DFT results

Q: What does hybrid DFT (HSE06) give for a (11-20)-oriented trigonal ordered CdSe0.5Te0.5 surface in P3m1 (4.5 Å thick film)?
A: The computed electronic band gap is 2.95 eV.

Q: What does DFT (PBEsol) give for a neutral ruthenium interstitial in ruthenium (36-atom supercell)?
A: The D(E) averaged from about 0.4 eV below to about 0.4 eV above E_F is 0.812 states/eV per atom.

Task: estimate the PBEsol+D3 result for an atomically thin sheet of monoclinic CuGaI4 in C2/m (layer number N = 1).
Answer: WF 5.00 eV

Q: What does optB88-vdW give for orthorhombic ZrPtSi2 in Pmn21?
A: The D(E) averaged from about 0.4 eV below to about 0.4 eV above E_F is 0.348 states/eV per atom.